r2SCAN run on AgNaTe (space group F-43m) (remark: doubtful) finished: volume = 27.1 Å³ per atom
HSE06 run on CsF6PtRb (space group P312) finished: volume = 23.2 Å³ per atom